sodium lithium aluminum fluoride Na$_{2}$LiAlF$_{6}$ (#14) by HSE06 → theoretical band gap 9.93 eV
potassium gadolinium copper oxide KGdCuO$_{3}$ (#12) by r²SCAN+U+rVV10 → theoretical band gap 1.89 eV
TaRuSb (F-43m) by G0W0 with spin-orbit coupling → theoretical band gap 0.91 eV
iron aluminum silicide Fe$_{5}$AlSi$_{4}$ (#19) by r2SCAN → theoretical band gap 0.00 eV
BaCdSbF (P4/nmm) by HSE06 → theoretical band gap 0.87 eV
Li4Ca3Si2N6 (C2/m) by HSE06 → theoretical band gap 3.52 eV
zirconium titanium nitride ZrTi$_{5}$N$_{6}$ (#12) by r2SCAN → theoretical band gap 0.00 eV
magnesium zirconium oxide MgZrO$_{3}$ (#161) by G0W0 with spin-orbit coupling → theoretical band gap 7.26 eV
4H-ZnS by HSE06 → theoretical band gap 3.41 eV [measured: band gap 3.85 eV (4H)]
BaTa2O6 (Pbam) by HSE06 → theoretical band gap 4.47 eV [measured: BaTa2O6 (orthorhombic): band gap 4.1 eV]
pyrochlore Lu2V2O7 (Fd-3m) by HSE06 → theoretical band gap 2.06 eV
potassium lead chloride K$_{2}$PbCl$_{4}$ (#55) by GW (G₀W₀@r²SCAN) → theoretical band gap 5.81 eV